DFT results

At the r2SCAN meta-GGA level, an unsupported (100) film with a thickness of 1.12 nm, made of PdSi (space group Pnma) (16 atomic planes, Si termination top and bottom, bulk-truncated d_12(Si–Pd) = 0.97 Å, 300 K, I ∥ [001]) (remark: not checked against measurements) shows a ballistic electrical conductance per unit width with a rigid -0.2 eV shift of the Fermi level of 3.52 G₀/nm, a ballistic electrical conductance per unit width with a rigid -0.1 eV shift of the Fermi level of 4.44 G₀/nm, a ballistic electrical conductance per unit width with a rigid +0.1 eV shift of the Fermi level of 6.33 G₀/nm and a ballistic electrical conductance per unit width with a rigid +0.2 eV shift of the Fermi level of 6.62 G₀/nm.
At the r2SCAN meta-GGA level, an unsupported (101) film with a thickness of 1.17 nm, made of Ta2Si (space group I4/mcm) (18 atomic planes, Ta termination top and bottom, bulk-truncated d_12(Ta–Si) = 0.34 Å, 300 K, I ∥ [1-1-1]) (remark: not checked against measurements) shows a conductance per unit width in the ballistic limit of 4.63 G₀/nm, a ballistic conductance per unit cross-sectional area of 0.306 ×10¹⁵ S/m², a specific ballistic conductance (G/A) divided by its bulk value of 0.669 and a relative conductivity σ/σ_bulk (constant-τ approximation, same τ for both) of 0.307.
According to RPBE on rescaled r²SCAN geometries, an unsupported (10-10) film with a thickness of 0.42 nm, made of Al3Ni2 (space group P-3m1) (4 atomic layers thick, Al-terminated top and bottom, current in the [0001] direction at 300 K) (remark: not checked against measurements; very sensitive to the Fermi level) has a ballistic electrical conductance per unit width with a rigid -0.2 eV shift of the Fermi level of 1.49 G₀/nm, a ballistic electrical conductance per unit width with a rigid -0.1 eV shift of the Fermi level of 0.584 G₀/nm, a ballistic electrical conductance per unit width with a rigid +0.1 eV shift of the Fermi level of 1.36 G₀/nm and a ballistic electrical conductance per unit width with a rigid +0.2 eV shift of the Fermi level of 1.60 G₀/nm.
According to RPBE on rescaled r²SCAN geometries, an unsupported (101) film with a thickness of 0.45 nm, made of HfAl3 (space group I4/mmm) (D022, 5 layers thick, both faces Al-terminated, termination plane 0.90 Å over the next Al layer, T = 300 K, conduction along [010]) (remark: not checked against measurements) has a conductance per unit width in the ballistic limit of 4.48 G₀/nm, a ballistic conductance per unit cross-sectional area of 0.765 ×10¹⁵ S/m², a specific ballistic conductance (G/A) divided by its bulk value of 1.50 and a relative conductivity σ/σ_bulk (constant-τ approximation, same τ for both) of 1.26.
At the PBEsol + non-self-consistent spin-orbit coupling on rescaled r²SCAN geometries level, an unsupported (001) film with a thickness of 1.1 nm, made of ZrSi2 (space group Cmcm) (number of atomic layers: 6, T: 300 K, transport axis: [1-10]) (remark: not checked against measurements) shows a ballistic electrical conductance per unit width with a rigid -0.2 eV shift of the Fermi level of 5.17 G₀/nm, a ballistic electrical conductance per unit width with a rigid -0.1 eV shift of the Fermi level of 4.45 G₀/nm, a ballistic electrical conductance per unit width with a rigid +0.1 eV shift of the Fermi level of 3.92 G₀/nm and a ballistic electrical conductance per unit width with a rigid +0.2 eV shift of the Fermi level of 3.42 G₀/nm.
According to RPBE on rescaled r²SCAN geometries, an unsupported (01-11) film with a thickness of 1.17 nm, made of Ta2N (space group P-3m1) (15 atomic planes, Ta termination top and bottom, bulk-truncated d_12(Ta–N) = 0.18 Å, 300 K, I ∥ [2-1-10]) (remark: not checked against measurements) has a conductance per unit width in the ballistic limit of 9.94 G₀/nm, a ballistic conductance per unit cross-sectional area of 0.652 ×10¹⁵ S/m², a specific ballistic conductance (G/A) divided by its bulk value of 0.960 and a relative conductivity σ/σ_bulk (constant-τ approximation, same τ for both) of 0.655.
At the RPBE on rescaled PBEsol geometries level, an unsupported (100) film with a thickness of 1.21 nm, made of Ni (space group Fm-3m) (number of atomic layers: 7, T: 300 K, transport axis: [001]) (remark: not checked against measurements) shows a conductance per unit width in the ballistic limit of 24.7 G₀/nm, a ballistic conductance per unit cross-sectional area of 1.54 ×10¹⁵ S/m², a specific ballistic conductance (G/A) divided by its bulk value of 0.873, a relative conductivity σ/σ_bulk (constant-τ approximation, same τ for both) of 0.853 and a majority-spin fraction of the ballistic conductance of 31 %.
At the RPBE on rescaled r²SCAN geometries level, an unsupported (100) film with a thickness of 0.88 nm, made of TaN (space group Fm-3m) (number of atomic layers: 4, T: 300 K, transport axis: [001]) (remark: not checked against measurements) shows a conductance per unit width in the ballistic limit of 14.4 G₀/nm, a ballistic conductance per unit cross-sectional area of 1.26 ×10¹⁵ S/m², a specific ballistic conductance (G/A) divided by its bulk value of 0.866 and a relative conductivity σ/σ_bulk (constant-τ approximation, same τ for both) of 0.807.
At the PBEsol on rescaled r²SCAN geometries level, an unsupported (110) film with a thickness of 0.64 nm, made of Al2Au (space group Fm-3m) (number of atomic layers: 3, T: 300 K, transport axis: [1-10]) (remark: not checked against measurements) shows a conductance per unit width in the ballistic limit of 6.00 G₀/nm, a ballistic conductance per unit cross-sectional area of 0.731 ×10¹⁵ S/m², a specific ballistic conductance (G/A) divided by its bulk value of 1.02 and a relative conductivity σ/σ_bulk (constant-τ approximation, same τ for both) of 0.813.
According to PBEsol + non-self-consistent spin-orbit coupling on rescaled r²SCAN geometries, an unsupported (100) film with a thickness of 1.79 nm, made of TaC (space group Fm-3m) (number of atomic layers: 8, T: 300 K, transport axis: [001]) (remark: not checked against measurements) has a conductance per unit width in the ballistic limit of 21.3 G₀/nm, a ballistic conductance per unit cross-sectional area of 0.930 ×10¹⁵ S/m², a specific ballistic conductance (G/A) divided by its bulk value of 0.981 and a relative conductivity σ/σ_bulk (constant-τ approximation, same τ for both) of 0.796.
At the PBEsol on rescaled r²SCAN geometries level, an unsupported (100) film with a thickness of 1.1 nm, made of CoSi (space group P2_13) (20 atomic layers, Co/Si termination on both surfaces, each cut 0.87 Å above the next Co/Si layer, ordered Cl adlayer on the top surface at 5.2 atoms/nm², T = 300 K, transport along the higher-conductance in-plane <100> direction) (remark: not checked against measurements; functionals differ widely on its moments) shows a conductance per unit width in the ballistic limit of 3.71 G₀/nm, a ballistic conductance per unit cross-sectional area of 0.262 ×10¹⁵ S/m², a specific ballistic conductance (G/A) divided by its bulk value of 3.46, a relative conductivity σ/σ_bulk (constant-τ approximation, same τ for both) of 2.44 and a ballistic conductance normalised by that of the bare film for the same transport direction of 0.738.
At the RPBE on rescaled r²SCAN geometries level, an unsupported (100) film with a thickness of 1.73 nm, made of NbAs (space group I4_1md) (number of atomic layers: 10, T: 300 K, transport axis: [001]) (remark: not checked against measurements; functionals differ widely on its moments; very sensitive to the Fermi level) shows a conductance per unit width in the ballistic limit of 2.33 G₀/nm, a ballistic conductance per unit cross-sectional area of 0.103 ×10¹⁵ S/m², a specific ballistic conductance (G/A) divided by its bulk value of 4.67, a relative conductivity σ/σ_bulk (constant-τ approximation, same τ for both) of 3.16 and a majority-spin fraction of the ballistic conductance of 59 %.
According to r2SCAN meta-GGA, an unsupported (100) film with a thickness of 1.28 nm, made of NiSi (space group Pnma) (20 atomic layers thick, terminated on each side by Si 0.87 Å above the next Ni plane before relaxation, ordered top-side H adsorption at 5.4×10¹⁴ atoms/cm², [001] transport at 300 K) (remark: not checked against measurements) has a ballistic electrical conductance per unit width with a rigid -0.2 eV shift of the Fermi level of 5.49 G₀/nm, a ballistic electrical conductance per unit width with a rigid -0.1 eV shift of the Fermi level of 5.43 G₀/nm, a ballistic electrical conductance per unit width with a rigid +0.1 eV shift of the Fermi level of 5.06 G₀/nm and a ballistic electrical conductance per unit width with a rigid +0.2 eV shift of the Fermi level of 6.61 G₀/nm.
According to RPBE on rescaled r²SCAN geometries, an unsupported (010) film with a thickness of 0.91 nm, made of TiSi (space group Pnma) (number of atomic layers: 5, T: 300 K, transport axis: [001]) (remark: not checked against measurements; very sensitive to the Fermi level) has a conductance per unit width in the ballistic limit of 1.78 G₀/nm, a ballistic conductance per unit cross-sectional area of 0.150 ×10¹⁵ S/m², a specific ballistic conductance (G/A) divided by its bulk value of 0.640 and a relative conductivity σ/σ_bulk (constant-τ approximation, same τ for both) of 0.323.
At the RPBE on rescaled r²SCAN geometries level, an unsupported (010) film with a thickness of 0.62 nm, made of TiSi2 (space group Fddd) (a < b < c, 9 atomic layers thick, both surfaces Si-terminated and cut 0.72 Å above the next Ti layer, ordered H adlayer of 4.9 atoms/nm² on the top surface, transport along [100] at 300 K) (remark: not checked against measurements) shows a conductance per unit width in the ballistic limit of 2.61 G₀/nm, a ballistic conductance per unit cross-sectional area of 0.325 ×10¹⁵ S/m², a specific ballistic conductance (G/A) divided by its bulk value of 0.491, a relative conductivity σ/σ_bulk (constant-τ approximation, same τ for both) of 0.267 and a ballistic conductance normalised by that of the bare film for the same transport direction of 0.657.
According to r2SCAN meta-GGA, a free-standing 3.02 nm thick (111) film of ScAl (space group Pm-3m) (31 atomic layers, both faces Al-terminated, 300 K, current along [10-1]) (remark: not checked against measurements) has a conductance per unit width in the ballistic limit of 9.45 G₀/nm, a ballistic conductance per unit cross-sectional area of 0.243 ×10¹⁵ S/m², a specific ballistic conductance (G/A) divided by its bulk value of 0.627 and a relative conductivity σ/σ_bulk (constant-τ approximation, same τ for both) of 0.430.
According to PBEsol on rescaled r²SCAN geometries, an unsupported (101) film with a thickness of 1.22 nm, made of ZrAl3 (space group I4/mmm) (D0₂₃ structure, symmetric Al-terminated slab of 25 layers, cut 0.49 Å above the next Al atomic plane, T = 300 K, transport direction [1-1-1]) (remark: not checked against measurements) has a conductance per unit width in the ballistic limit of 4.49 G₀/nm, a ballistic conductance per unit cross-sectional area of 0.287 ×10¹⁵ S/m², a specific ballistic conductance (G/A) divided by its bulk value of 0.910 and a relative conductivity σ/σ_bulk (constant-τ approximation, same τ for both) of 0.351.
According to RPBE on rescaled r²SCAN geometries, an unsupported (112) film with a thickness of 1.09 nm, made of NbP (space group I4_1md) (asymmetric slab of 10 atomic layers, ordered O adlayer of 3.4 atoms/nm² on the Nb-terminated top surface, T = 300 K, transport along [11-1]) (remark: not checked against measurements) has a conductance per unit width in the ballistic limit of 2.23 G₀/nm, a ballistic conductance per unit cross-sectional area of 0.157 ×10¹⁵ S/m², a specific ballistic conductance (G/A) divided by its bulk value of 4.25 and a relative conductivity σ/σ_bulk (constant-τ approximation, same τ for both) of 2.22.
At the PBEsol + non-self-consistent spin-orbit coupling on rescaled r²SCAN geometries level, a free-standing 0.44 nm thick (10-10) film of Pd2Al3 (space group P-3m1) (4 atomic layers, both faces Al-terminated, 300 K, current along [0001]) (remark: not checked against measurements; very sensitive to the Fermi level) shows a conductance per unit width in the ballistic limit of 1.21 G₀/nm, a ballistic conductance per unit cross-sectional area of 0.214 ×10¹⁵ S/m², a specific ballistic conductance (G/A) divided by its bulk value of 0.477 and a relative conductivity σ/σ_bulk (constant-τ approximation, same τ for both) of 0.233.
At the r2SCAN meta-GGA level, an unsupported (100) film with a thickness of 1.94 nm, made of IrSi (space group Pnma) (21 atomic planes, Si termination top and bottom, bulk-truncated d_12(Si–Ir) = 1.00 Å, 300 K, I ∥ [010]) (remark: not checked against measurements) shows a conductance per unit width in the ballistic limit of 15.3 G₀/nm, a ballistic conductance per unit cross-sectional area of 0.612 ×10¹⁵ S/m², a specific ballistic conductance (G/A) divided by its bulk value of 0.898 and a relative conductivity σ/σ_bulk (constant-τ approximation, same τ for both) of 0.755.
According to PBEsol + non-self-consistent spin-orbit coupling on rescaled r²SCAN geometries, an unsupported (111) film with a thickness of 1.78 nm, made of OsSi (space group Pm-3m) (21 atomic layers thick, Si-terminated top and bottom, current in the [10-1] direction at 300 K) (remark: not checked against measurements) has a conductance per unit width in the ballistic limit of 9.12 G₀/nm, a ballistic conductance per unit cross-sectional area of 0.397 ×10¹⁵ S/m², a specific ballistic conductance (G/A) divided by its bulk value of 1.16 and a relative conductivity σ/σ_bulk (constant-τ approximation, same τ for both) of 0.693.
At the r2SCAN meta-GGA level, an unsupported (100) film with a thickness of 2.29 nm, made of ZrN (space group Fm-3m) (number of atomic layers: 10, T: 300 K, transport axis: [001]) (remark: not checked against measurements) shows a ballistic electrical conductance per unit width with a rigid -0.2 eV shift of the Fermi level of 26.9 G₀/nm, a ballistic electrical conductance per unit width with a rigid -0.1 eV shift of the Fermi level of 27.6 G₀/nm, a ballistic electrical conductance per unit width with a rigid +0.1 eV shift of the Fermi level of 29.3 G₀/nm and a ballistic electrical conductance per unit width with a rigid +0.2 eV shift of the Fermi level of 29.2 G₀/nm.
According to PBEsol on rescaled r²SCAN geometries, an unsupported (111) film with a thickness of 0.78 nm, made of AlOs (space group Pm-3m) (9 atomic layers thick, Al-terminated top and bottom, current in the [1-21] direction at 300 K) (remark: not checked against measurements) has a ballistic electrical conductance per unit width with a rigid -0.2 eV shift of the Fermi level of 8.50 G₀/nm, a ballistic electrical conductance per unit width with a rigid -0.1 eV shift of the Fermi level of 7.11 G₀/nm, a ballistic electrical conductance per unit width with a rigid +0.1 eV shift of the Fermi level of 8.21 G₀/nm and a ballistic electrical conductance per unit width with a rigid +0.2 eV shift of the Fermi level of 7.62 G₀/nm.
According to PBEsol on rescaled r²SCAN geometries, an unsupported (111) film with a thickness of 3.11 nm, made of Ir (space group Fm-3m) (14 layers of atoms, upper face decorated with ordered fluorine adatoms (7.8 nm⁻²), J ∥ [1-21], T = 300 K) (remark: not checked against measurements) has a conductance per unit width in the ballistic limit of 61.5 G₀/nm, a ballistic conductance per unit cross-sectional area of 1.54 ×10¹⁵ S/m², a specific ballistic conductance (G/A) divided by its bulk value of 0.760, a relative conductivity σ/σ_bulk (constant-τ approximation, same τ for both) of 0.594 and a ballistic conductance normalised by that of the bare film for the same transport direction of 0.908.